Calculated properties

Calculations on rhombohedral LiIn7Nb8F48 (R-3) with DFT-r2SCAN yield a mass per unit volume of 3.41 g cm⁻³, an energy relative to competing phases of 25 meV/atom and a cohesive energy per atom of 4.77 eV/atom.

With a hydrogen-like model (on r²SCAN's band mass), we obtain for a Mg substitutional on Al (Mg_Al) in tetragonal CuZn2AlTe4 (I-42m) (remark: a hydrogen-like estimate) a defect acceptor level above the valence band edge of 0.05 eV and a trap depth of the deepest defect level, relative to the nearest band edge of 0.05 eV.